intermetallic ScMo (Pm-3m) | r2SCAN | volume 18.8 Å³/atom